When an O vacancy with added OH near the interface of SiO2 on Si0.75Ge0.25(001) strained to Si (0.3 Å deep in Si₀.₇₅Ge₀.₂₅, measured from interface 1) is calculated with HSE06 (remark: one site in one model; one charge is only metastable; a lower structure may be missing; this method missed its lab check), the Fermi level position above the Si₀.₇₅Ge₀.₂₅ VBM where the stable charge state changes between +1 and -1 is 1.09 eV.